Calculated properties

compound & case & theory & remark & binding energy of occupied level 37 counted down from the HOMO, degenerate levels counted once [eV] & binding energy of occupied level 38 counted down from the HOMO, degenerate levels counted once [eV] & binding energy of occupied level 39 counted down from the HOMO, degenerate levels counted once [eV] & binding energy of occupied level 40 counted down from the HOMO, degenerate levels counted once [eV] & binding energy of occupied level 41 counted down from the HOMO, degenerate levels counted once [eV] & binding energy of occupied level 42 counted down from the HOMO, degenerate levels counted once [eV] \\
\hline
gaseous NiH(dmap) & name: (1-dimethylamino-2-propoxo)hydridonickel & G0W0@ωB97X-D3(BJ)//ωB97X-D3(BJ) & not checked against measurements & 19.0 & 20.7 & 22.9 & 23.7 & 24.2 & 29.0 \\